Simulation summary

Crystal & Space group & Case & Theory & Remark & Result \\
\hline
Ag$_2$HgGeSSe$_3$(0 1 0) surface & Cm & thickness t = 4.1 Å & MS-B86bl & - & ionisation energy 5.8 eV \\
HfZr$_2$PtAu$_2$Al$_3$ & Amm2 & Cu$_{Au}$ center, substituted fraction x = 1/8 & HSE06 & - & D(E) averaged from about 0.4 eV below to about 0.4 eV above E$_F$ 0.293 states/eV per atom \\
hexagonal U$_3$O$_8$(10$\bar{1}$0) surface & - & thickness t = 5.9 Å & LDA+U & - & magnetization M 0.2 μ_B/atom \\
Y8As4PSe3 & R-3m & neutral Y vacancy (next to 3 As, 1 P and 2 Se), 32-atom cell, from the pure elements & PBEsol & - & defect formation enthalpy ΔH$_f$ 3.8 eV \\
B1 NaH & - & - & PBEsol & - & aggregate compressional wave velocity V$_P$ 5.959 km/s; transverse wave speed c$_T$ in a polycrystalline solid 3.753 km/s; Θ$_D$ (elastic) 513.3 K \\
Ir$_4$Ni & C2/m & Mn$_{Ir}$ center, substituted fraction x = 1/24 & PBEsol & - & D(E) averaged from about 0.4 eV below to about 0.4 eV above E$_F$ 1.148 states/eV per atom; spin polarization near the Fermi level 1.33 %; net spin magnetic moment per cell 2.901 μB; maximum local spin moment 2.584 μB \\
NbCo2Al3 & P4/mmm & neutral Nb-on-Al antisite (8-fold site), 24-atom cell, from the pure elements & PBEsol & - & defect formation enthalpy ΔH$_f$ 0.9 eV \\
ordered Sc$_{0.5}$In$_{0.5}$N & C2/c & Cd$_{In}$ center, substituted fraction x = 1/8 & HSE06 & - & computed widest gap in the density of states around E$_F$ 2.543 eV; computed ε(lowest unoccupied) − ε(highest occupied) 0.000 eV \\
RbGaPH(11$\bar{2}$0) surface & P3m1 & thickness t = 5.9 Å & r2SCAN & - & surface energy per unit area 0.4 J/m² \\
Co$_3$Zn(11$\bar{2}$0) surface & R$\bar{3}$m & thickness t = 5.0 Å & PBEsol & - & computed band-gap energy 0.0 eV \\
LaMn2SiN & Cmcm & (100) surface, 5.7 Å film & PBEsol & not the ground state & mean nearest-neighbour distance 2.058 Å; geometric slab thickness excluding atomic radii 3.699 Å; shortest interatomic distance 1.767 Å \\
MnPd$_8$(1 1 0) surface & I4/mmm & thickness t = 11.6 Å & PBEsol & - & D(E) averaged from about 0.2 eV below to about 0.2 eV above E$_F$ 1.438 states/eV per atom; spin polarization near the Fermi level 13.48 %; maximum local spin moment 3.855 μB \\
Pb$_2$CdS$_3$(0 0 1) surface & Immm & thickness t = 12.1 Å & HSEsol & - & computed band-gap energy 1.8 eV \\
Fe$_6$Co$_3$Ni$_3$Pt$_2$ & Amm2 & - & SevenNet-0 (machine-learned potential) & doubtful: it relaxed to a cell whose proportions differ from the given one's by over 8% & frequency of the highest optical mode at Γ in the computed cell 249.9 cm⁻¹ \\
Heusler NbRu$_2$Al & - & Au$_{Al}$ center, substituted fraction x = 1/8 & r²SCAN+rVV10 & - & ΔE$_{sub}$ 3.1 eV \\
Ga$_3$As$_2$Sb(1 1 0) surface & Cmc2$_1$ & thickness t = 4.0 Å & HISS+SOC & - & computed band-gap energy 2.5 eV \\
Sc$_3$Pd$_7$ & P$\bar{1}$ & Cd$_{Pd}$ center (site 4 of 4), substituted fraction x = 1/21 & vdW-DF3-opt2 & - & D(E) averaged from about 0.4 eV below to about 0.4 eV above E$_F$ 0.311 states/eV per atom \\
AuCu$_7$Sn$_8$ & P2/m & H$_{i}^{×}$ center, 32-atom cell, μ$_i$ = μ$_i$(pure element) & AM05 & doubtful: it includes the strain energy of another functional's geometry & defect formation enthalpy ΔH$_f$ 0.7 eV \\
Fe5S4 & I4/m & - & MS1 & doubtful: it includes the strain energy of another functional's geometry & ΔE$_f$ -0.2 eV atom⁻¹ \\
YRuIn$_3$ & Pm$\bar{3}$m & Pt$_{Ru}$ center, substituted fraction x = 1/6 & r²SCAN+rVV10 & - & D(E) averaged from about 0.4 eV below to about 0.4 eV above E$_F$ 0.410 states/eV per atom \\
TiPt$_4$S$_3$Se$_7$ & Cm & - & r2SCAN & - & D(E) averaged from about 0.4 eV below to about 0.4 eV above E$_F$ 0.138 states/eV per atom \\
Co$_6$ZrSi$_4$ & P$\bar{6}$m2 & Si$_{Co}^{×}$ center (12-fold site), supercell of 33 atoms & PBEsol & - & D(E) averaged from about 0.4 eV below to about 0.4 eV above E$_F$ 0.624 states/eV per atom \\
Pb2Sn2SeS3 & Cm & - & PBEsol & - & a-axis length 7.184 Å; b lattice parameter 4.153 Å; c 13.77 Å; density ρ 6.788 g cm⁻³; mean nearest-neighbour distance 2.909 Å; mean interatomic distance between sulfur and its 6 nearest neighbouring atoms 2.916 Å \\
Cd$_2$Hg$_3$S$_3$Se$_2$(0 1 0) surface & Imm2 & thickness t = 8.5 Å & r2SCAN & - & surface energy per unit area 0.3 J/m² \\